Computed values

Task: estimate the r2SCAN+rVV10 result for monoclinic InAlTe$_3$ [Cc].
Answer: formation energy -0.47 eV/atom

Task: estimate the HSE06 + SOC result for p-type carriers in tetragonal copper(I) phosphate [I-42m].
Answer: highest power factor over relaxation time (300 K) 19 ×10¹⁰ W/(m K² s), highest power factor over relaxation time (600 K) 29 ×10¹⁰ W/(m K² s) and highest power factor over relaxation time (900 K) 30 ×10¹⁰ W/(m K² s)